Simulation summary

monoclinic ordered Ba0.5Sr0.5Ga2 (No. 10)
functional: SevenNet-0 (machine-learned potential)
bulk modulus: 35 GPa

orthorhombic Pd4In (No. 74)
functional: PBEsol
lowest zone-centre optic mode frequency (negative when imaginary): -37.79 cm-1

monoclinic Hf2VWNi2Si6 (No. 8)
functional: r²SCAN
remark: doubtful: the average over energy may be far from the value at the Fermi level itself, and can even change the other way
DOS near EF (about ±0.4 eV): 0.468 states/eV per atom

monoclinic CrAuSe4 (No. 10), spins parallel
functional: HSE06
net spin moment: 0.5 μB per atom

A15 niobium
functional: WC
DOS near EF (about ±0.2 eV): 1.504 states/eV per atom

CoNiAgAl3 (I4/mmm), I4/mmm order with 100% unlike pairs
functional: SCAN
DOS near EF (about ±0.4 eV): 0.499 states/eV per atom

Ni7Zn3 (C2/m)
functional: BEEF-vdW
DOS near EF (about ±0.2 eV): 0.939 states/eV per atom
spin polarisation of the electronic states near the Fermi level: -43.93 %
highest spin magnetic moment among all atomic sites: 0.346 μB

cubic LaCoZn3 (No. 221), at 5 GPa
functional: PET-OMat-S (machine-learned potential)
V/N: 19 Å^3/atom

tetragonal MgK2SiSe4 (No. 121)
functional: r²SCAN
lowest zone-centre optic mode frequency (negative when imaginary): 47.28 cm-1

monoclinic Y2Sc3GaN6 (No. 6)
functional: r²SCAN
computed minimum direct energy gap: 0.730 eV

trigonal Ba3ScCa2O9 (No. 164)
functional: PBEsol
V/N: 16 Å^3/atom

monoclinic ordered Ta0.3Nb0.7 (No. 12)
functional: HSE06
computed band-gap energy: 0.0 eV

rhombohedral Pb2CdSn2S5 (No. 166)
functional: HSE06
computed minimum direct energy gap: 0.654 eV

cubic uranium trisilicide (No. 221), +1.5% biaxial strain in the (001) plane, other dimensions held
functional: PET-OMat-S (machine-learned potential)
lowest zone-centre optic mode frequency (negative when imaginary): 157.8 cm-1

orthorhombic Al5GaP5As (No. 25), +4.5% shear strain between [001] and [010]
functional: GLLB-SC
harmonic mean of the directional hole effective masses: 0.370 m₀

rhombohedral Cd2Zn3Se3Te2 (No. 160), at 2 GPa
functional: PBEsol
V/N: 26 Å^3/atom

orthorhombic W2Co3PtNi2 (No. 25), on the lattice of Fe2Co3PtNi2
functional: MACE-MPA-0 (machine-learned potential)
modulus of rigidity (Hill average): 147.8 GPa
Young's modulus (Voigt–Reuss–Hill average): 383.1 GPa
Poisson's ratio (Hill): 0.296
isotropic aggregate VP: 5.862 km/s
isotropic aggregate VS: 3.155 km/s
Debye temperature derived from elastic moduli: 458.3 K

cubic Pd6Cu2B (No. 225), +3% biaxial strain in the (001) plane
functional: r²SCAN
crystal density: 10.21 g/cm³
nearest-neighbor distance averaged over all atoms: 2.201 angstrom
minimum distance from Cu to its nearest neighbors: 2.784 angstrom
longest Cu–X distance (X = first-shell neighbor): 2.890 angstrom
out-of-plane strain ε⊥ for the (001) orientation: -4.519 %

monoclinic ZnIn2SnN4 (No. 6), on the lattice of ZnGa2SnN4
functional: PET-MAD-S 1.6 (machine-learned potential)
bulk modulus: 273 GPa

rhombohedral barium chromate(V) (No. 166)
functional: r²SCAN
remark: doubtful: the cell's symmetry or starting geometry may have kept it from a lower structure
DOS near EF (about ±0.4 eV): 0.398 states/eV per atom
spin polarisation of the electronic states near the Fermi level: 100 %
highest spin magnetic moment among all atomic sites: 0.786 μB

cubic Ru11Si5 (No. 221)
functional: HSE06
V/N: 13 Å^3/atom

tetragonal MgTl2CdF6 (No. 123), at 6 GPa
functional: GLLB-SC
me*: 0.51 m₀

orthorhombic Co6Pt2FeNi (No. 38)
functional: PBEsol
net spin moment: 1.4 μB per atom

trigonal Lu2C (No. 164), on the lattice of Sc2C
functional: PET-OMat-S (machine-learned potential)
bulk modulus: 114 GPa

monoclinic Nb4Co3Ni3Ga2 (No. 6)
functional: rMS-RPBEl
remark: doubtful: it includes the strain energy of another functional's geometry
E_f: -0.3 eV/atom

Ca2VInAl2S8 (P-42m)
functional: MS0
remark: doubtful: it includes the strain energy of another functional's geometry
E_f: -1.4 eV/atom

tetragonal AgCuBi (No. 139), +2.4% uniaxial strain along [100]
functional: HSE06
computed band-gap energy: 0.0 eV

rhombohedral cesium triiodide (No. 166)
functional: HLE17
remark: doubtful
harmonic mean of the directional hole effective masses: 2.332 m₀

Cr2CoGe (F-43m)
functional: SevenNet-0 (machine-learned potential)
E_f: -0.1 eV/atom

CsRbIrCl4Br2 (I-4m2)
functional: PET-OMat-S (machine-learned potential)
remark: without LO-TO splitting
highest phonon wavenumber at q = 0 (without LO–TO splitting): 310 cm-1

trigonal BeCd5Te6 (No. 156)
functional: PBEsol
V/N: 32 Å^3/atom

trigonal CoAg (No. 156)
functional: PBEsol+DMFT
maximum long-time d-shell magnetic moment in the paramagnetic phase: 1.072 μB
maximum instantaneous local moment of a d shell: 1.705 μB
quasiparticle mass enhancement: 2.795